First-principles data

At the r²SCAN level, Pd3Li (space group Pm-3m) shows an enthalpy of formation of -0.25 eV per atom.

At the r2SCAN+rVV10 level, defect pyrochlore silver metaantimonate shows an enthalpy of formation of -1.20 eV per atom.

According to r2SCANh, Sn5Ca6Si7O30 (space group P-1) has an enthalpy of formation of -2.82 eV per atom.

At the r²SCAN level, Ni2Ti3Si (space group Fd-3m) shows an enthalpy of formation of -0.60 eV per atom.

According to GGA-PBE, GaAg2Mg (space group Fm-3m) has an enthalpy of formation of -0.15 eV per atom.

According to GGA-PBE, UB4 (uranium tetraboride) (space group P4/mbm) has an enthalpy of formation of -0.51 eV per atom. In the lab, it shows a formation enthalpy of -245.7 kJ/mol (298 K).

At the GGA-PBE level, Pb2S5O10 (space group C2) shows an enthalpy of formation of -1.16 eV per atom.

At the r2SCAN+U level, NiCdF6 (space group R-3) shows an enthalpy of formation of -1.93 eV per atom.

At the r²SCAN level, FeSO4 (space group I41/amd) shows an enthalpy of formation of -1.38 eV per atom. In the lab, FeSO4 (phase not stated) shows a formation enthalpy of -220.5 kcal/mol (298 K).

At the r²SCAN level, V4Pb3Ba3O16 (space group P1) shows an enthalpy of formation of -2.60 eV per atom.

At the GGA-PBE level, epsilon-iron(III) oxide-hydroxide shows an enthalpy of formation of -1.15 eV per atom. Experiment gives FeO(OH) (goethite, Pnma) a formation enthalpy of -558.98 kJ/mol (298 K).

At the HSE level, elpasolite-type K2NaGaF6 (space group Fm-3m) shows an enthalpy of formation of -2.95 eV per atom.

At the GGA-PBE level, inverse perovskite InDy3N shows an enthalpy of formation of -1.00 eV per atom.

At the r²SCAN level, Ba9Sr11O20 (space group R-3m) shows an enthalpy of formation of -2.86 eV per atom.

At the GGA-PBE level, HfCaLi2F8 (space group I-4) shows an enthalpy of formation of -3.56 eV per atom.

At the r²SCAN level, ZnNiSc (space group Cmcm) shows an enthalpy of formation of -0.48 eV per atom.

At the r2SCAN+rVV10 level, WHfTe (space group P4/nmm) shows an enthalpy of formation of -0.33 eV per atom.

According to r²SCAN, Ba2BiCuO6 (space group Fm-3m) has an enthalpy of formation of -1.77 eV per atom.

At the r2SCAN+rVV10 level, TcI2Cl2 (space group P2/c) shows an enthalpy of formation of -0.62 eV per atom.

According to r2SCAN+rVV10, Pm4S3 (space group R-3m) has an enthalpy of formation of -2.00 eV per atom.

According to HSE, HeFe2F6 (space group Fm-3m) has an enthalpy of formation of -2.38 eV per atom.

At the HSE level, LaHfO2N (lanthanum hafnium oxynitride) (space group I212121) shows an enthalpy of formation of -2.93 eV per atom.

At the r²SCAN level, TiAlSe3 (space group Pnma) shows an enthalpy of formation of -1.16 eV per atom.

According to HSEsol, chalcopyrite silver gallium ditelluride has an enthalpy of formation of -0.37 eV per atom. Experimentally, it has a formation enthalpy of -0.3633 eV/atom.